Computed values

m-hafnium oxide, cadmium at the hafnium position (CdHf), spin magnetic moments of 1 and 0 μB in charge states -1 and -2, respectively by HISS (remark: one charge is never the lowest (negative U); such barriers missed their lab check, and real ones can be far lower) => classical electron-capture energy barrier from the crossing of the configuration-coordinate curves, initial charge -1 2.06 eV
m-zirconia, tellurium at the oxygen position (TeO), 3-fold Zr-coordinated O site, mean distance 2.09 Å, total magnetic moment 1 μB for q = +1 and 0 μB for q = 0 by HSE06 (remark: it has rearranged away from the named sites; one charge is never the lowest (negative U); such barriers missed their lab check, and real ones can be far lower) => classical electron-capture energy barrier from the crossing of the configuration-coordinate curves, initial charge +1 0.51 eV, Marcus barrier height for electron trapping at the defect with charge +1 0.62 eV
alpha-quartz silica (P3_221), tin-magnesium pair (SnSi–MgSi), spin magnetic moments of 0 and 1 μB in charge states 0 and -1, respectively by HSE06 (remark: it has rearranged away from the named sites; a lower electronic state was found; one vibration describes it poorly; such barriers missed their lab check, and real ones can be far lower) => classical thermal barrier for hole capture from the 1D configuration-coordinate model, starting charge state -1 0.00 eV, ΔE_b for h⁺ capture (Marcus), initial charge state -1 0.00 eV
β-gallium oxide (C2/m), chromium at the gallium position (CrGa), Ga site with O coordination number 4 and average bond distance 1.84 Å, supercell moment 1 μB for charge +2, 2 μB for charge +1, metastable atomic arrangement for charge +1 by DD-r²SCAN (remark: the host also self-traps holes; from an extrapolated curve; such barriers missed their lab check, and real ones can be far lower) => classical thermal barrier for hole capture from the 1D configuration-coordinate model, starting charge state +1 0.01 eV
beta-silicon nitride, interstitial platinum atom (Pt(i)), spin magnetic moments of 0 and 1 μB in charge states +2 and +1, respectively by HISS (remark: the spin is unsure; a lower electronic state was found; such barriers missed their lab check, and real ones can be far lower) => classical thermal barrier for hole capture from the 1D configuration-coordinate model, starting charge state +1 0.01 eV, ΔE_b for h⁺ capture (Marcus), initial charge state +1 0.01 eV
MgO (magnesium oxide), sulfur at the oxygen position (SO), spin magnetic moments of 0 and 1 μB in charge states +4 and +3, respectively by HSE06 (remark: one charge is never the lowest (negative U); an unsure charge correction; the carrier changes its orbital on the way; one vibration describes it poorly; from an extrapolated curve; such barriers missed their lab check, and real ones can be far lower) => classical electron-capture energy barrier from the crossing of the configuration-coordinate curves, initial charge +4 0.92 eV, Marcus barrier height for electron trapping at the defect with charge +4 0.40 eV, ΔE_b for h⁺ capture (Marcus), initial charge state +3 0.30 eV
AlN (aluminum nitride), carbon at the nitrogen position (CN), spin magnetic moments of 1 and 0 μB in charge states 0 and -1, respectively by HSE06 (remark: this level is far from its measurements; from an extrapolated curve; such barriers missed their lab check, and real ones can be far lower) => classical thermal barrier for hole capture from the 1D configuration-coordinate model, starting charge state -1 0.34 eV
InGaZnO4 (IGZO) (P2/m), sulfur at the oxygen position (SO), with an ordered cation distribution, O site with local environment 2 Ga + 2 Zn, mean neighbour distance 1.99 Å, net spin moment 1 μB when the charge is +3 and 0 μB when it is +2, in a metastable geometry when it is +3 by HISS (remark: one charge is never the lowest (negative U); an unsure charge correction; such barriers missed their lab check, and real ones can be far lower) => classical electron-capture energy barrier from the crossing of the configuration-coordinate curves, initial charge +3 1.85 eV, Marcus barrier height for electron trapping at the defect with charge +3 1.39 eV, classical thermal barrier for hole capture from the 1D configuration-coordinate model, starting charge state +2 0.07 eV, ΔE_b for h⁺ capture (Marcus), initial charge state +2 0.07 eV
alpha-Al2O3 (R-3c), Br on O's site, net spin 1 μB at charge +2 and 0 μB at charge +1, in a metastable form at charge +1 by DD-r²SCAN (remark: one charge is never the lowest (negative U); from an extrapolated curve; such barriers missed their lab check, and real ones can be far lower) => classical thermal barrier for hole capture from the 1D configuration-coordinate model, starting charge state +1 0.10 eV
Si (silicon), hydrogen-antimony pair (H(i)–Sb(Si)), spin magnetic moments of 0 and 1 μB in charge states +2 and +1, respectively by HSE06 (remark: one charge is never the lowest (negative U); the pair isn't bound at some charges; from an extrapolated curve; such barriers missed their lab check, and real ones can be far lower) => classical electron-capture energy barrier from the crossing of the configuration-coordinate curves, initial charge +2 0.56 eV
bixbyite indium oxide, gallium at the indium position (GaIn), 6-fold O-coordinated In site, mean distance 2.18 Å, total magnetic moment 1 μB for q = +1 and 0 μB for q = 0 by HISS (remark: such barriers missed their lab check, and real ones can be far lower) => classical electron-capture energy barrier from the crossing of the configuration-coordinate curves, initial charge +1 0.31 eV
GaAs (gallium arsenide), nickel at the gallium position (NiGa), spin magnetic moments of 3 and 2 μB in charge states 0 and -1, respectively by r2SCAN (remark: from an extrapolated curve; such barriers missed their lab check, and real ones can be far lower) => classical electron-capture energy barrier from the crossing of the configuration-coordinate curves, initial charge 0 0.64 eV